First-principles data

HSE gives CuZnS2O8 (C2/m) ((001) in-plane biaxial strain of +2.25%, no out-of-plane cell relaxation) a calculated band gap of 3.05 eV. rVV10 gives Na2H11PO8 (Pmn21) (+3% uniaxial strain along [100], other dimensions held) a lowest zone-center optical phonon frequency (negative if imaginary) of 57.18 cm⁻¹. r²SCAN predicts that IrHgS4 (P2/m) (remark: doubtful: it includes the strain energy of another functional's geometry) has an enthalpy of formation of -0.22 eV atom⁻¹. r²SCAN gives C10H20MgO12 (P-1) (at 1.5 GPa) a directionally averaged hole effective mass (harmonic mean) of 3.880 mₑ.